Calculated properties

Crystal  Space group  Case  Theory  Remark  Result
NbRh3  Pm-3m  Ta substituting for Rh, 3.7% Ta  HSE06  doubtful: the cell isn't fully relaxed  density of states within about 0.4 eV of the Fermi energy 0.444 states/eV per atom
CoGe$_2$Ti  P4/nmm, no. 129  -  r2SCAN  -  density of states within about 0.4 eV of the Fermi energy 0.561 states/eV per atom
Fe$_3$Ni$_2$Pd$_2$Pt$_2$  Cm, no. 8  -  r2SCAN  -  density of states within about 0.4 eV of the Fermi energy 0.674 states/eV per atom; electron spin polarization in an energy window around E$_F$ -61.48 %; max. atomic spin moment m$_s$ 3.350 μ_B; mixing energy relative to Fe$_3$Pt$_4$Ni$_2$ and Fe$_3$Pd$_4$Ni$_2$ in the C2/m structure -8.319 meV atom⁻¹
Ga$_3$In$_3$S$_2$Te$_4$  Cm, no. 8  two-dimensional crystal, 3L  HSE06+D3  -  ⟨d$_{NN}$⟩ 2.582 Å; height difference Δz between the highest and lowest atoms 21.73 Å; average spacing between neighboring layers 7.873 Å
(110) Al$_2$GeS surface  I$\bar{4}$2d, no. 122  9.9 Å slab  HSE06  -  theoretical band-gap energy 1.00 eV
HfO$_{10}$V$_2$W  P4, no. 75  -  mBEEF  -  theoretical max. energy gap near E$_F$ 1.262 eV; theoretical ε(lowest unoccupied) − ε(highest occupied) 1.262 eV
ordered ScRu$_2$Ga$_{0.5}$Al$_{0.5}$  P4/mmm, no. 123  neutral gallium on the aluminum site ($\mathrm{Ga_{Al}}$), pure-element reservoirs, 32-atom supercell  HSE06  doubtful: it includes the strain energy of another functional's geometry  defect formation enthalpy ΔH$_f$ 0.55 eV
SrGeV2O8  C2/m  (100) surface, 12.6 Å film  HSE06  -  theoretical smallest direct gap 2.593 eV